Computed values

Formula & System & Theory & Remark & Result \\
\hline
aqueous cleavage of the Si-O bond of SiF3-OB(OH)3⁻ (a cluster model of borosilicate glass) by water (helped by H3PO4) & 3 further explicit waters, etchant at 1 mol/L, an alternative to the lowest path found, associative path & LC-ωPBE-D3(BJ)/SMD//B3LYP-D4 & this method missed its lab check; rough, as a constrained structure stands in for a saddle & largest free energy barrier at 25 °C measured from the reactants or any preceding minimum 31.3 kJ/mol \\
H$_{3}$PO$_{4}$-promoted aqueous-phase hydrolysis of the Si-O linkage in the Si(OH)F$_{2}$-OSiH$_{3}$ cluster representing SiO$_{2}$ & 3 further explicit waters, etchant at 1 mol/L, associative path & ωB97M-V/C-PCM//B3LYP-D4 & this method missed its lab check & largest free energy barrier at 25 °C measured from the reactants or any preceding minimum 68.8 kJ/mol; common logarithm of the transition-state theory (TST) rate per bond per second in 1 molar etchant at 25 °C 0.7 \\
aqueous cleavage of the Si-O bond of Si(CH3)3-OSiH3 (a cluster model of a low-k organosilicate) by H2O2 (keeping its O-O bond) & 3 further explicit waters, etchant at 1 mol/L, associative path & ωB97M-V/SMD//B3LYP-D4 & this method missed its lab check & largest free energy barrier at 25 °C measured from the reactants or any preceding minimum 136.5 kJ/mol; common logarithm of the transition-state theory (TST) rate per bond per second in 1 molar etchant at 25 °C -11.1; Eyring log(k$_{2}$/M⁻¹ s⁻¹) per bond at 25 °C and infinite dilution -11.1 \\
Si-Si bond cleavage in Si(SiH$_{3}$)$_{2}$F-SiH$_{3}$ (a cluster model of silicon) by OH⁻ in aqueous solution & 3 further explicit waters, etchant at 1 mol/L, an alternative to the lowest path found, associative path & ωB97M-V/C-PCM//B3LYP-D4 & this method missed its lab check & largest free energy barrier at 25 °C measured from the reactants or any preceding minimum 28.0 kJ/mol \\
Ge–Si scission by OH⁻(aq) in SiGe underneath its native oxide (cluster model: Ge(OSiH$_{3}$)$_{2}$(SiH$_{3}$)-SiH$_{3}$) & 3 further explicit waters, etchant at 1 mol/L, an alternative to the lowest path found, associative path & ωB97M-V/C-PCM//B3LYP-D4 & this method missed its lab check; ωB97M-V's barriers for Ge and SiGe are far above those from measured etch rates & largest free energy barrier at 25 °C measured from the reactants or any preceding minimum 76.5 kJ/mol \\
the aqueous cleavage of the Si-N bond of SiH3-NHSiH3 (a cluster model of hydrogen-rich nitride or polysilazane) by acid hydrolysis with H3O⁺ & 3 further explicit waters, etchant at 1 mol/L, associative path & ωB97M-V/SMD//B3LYP-D4 & this method missed its lab check; rough, as its top isn't a saddle; ωB97M-V's Si-N barriers are far below those from measured etch rates & largest free energy barrier at 25 °C measured from the reactants or any preceding minimum 38.9 kJ/mol; common logarithm of the transition-state theory (TST) rate per bond per second in 1 molar etchant at 25 °C 6.0; Eyring log(k$_{2}$/M⁻¹ s⁻¹) per bond at 25 °C and infinite dilution 6.0 \\
Si–O bond cleavage in the silicon oxynitride cluster model Si(NHSiH$_{3}$)$_{2}$(OH)-OSiH$_{3}$ by OH⁻ in aqueous solution & 3 further explicit waters, etchant at 1 mol/L, associative path & ωB97M-V/C-PCM//B3LYP-D4 & this method missed its lab check & largest free energy barrier at 25 °C measured from the reactants or any preceding minimum 36.1 kJ/mol; common logarithm of the transition-state theory (TST) rate per bond per second in 1 molar etchant at 25 °C 6.5 \\
HF attack on a Si(CH$_{3}$)(OH)$_{2}$-NHSiH$_{3}$ cluster representing SiCN with Si–N bond rupture in aqueous medium & 3 further explicit waters, etchant at 1 mol/L, associative path & r2SCAN-D4/SMD//B3LYP-D4 & this method missed its lab check; ωB97M-V's Si-N barriers are far below those from measured etch rates & largest free energy barrier at 25 °C measured from the reactants or any preceding minimum 44.9 kJ/mol; common logarithm of the transition-state theory (TST) rate per bond per second in 1 molar etchant at 25 °C 4.9 \\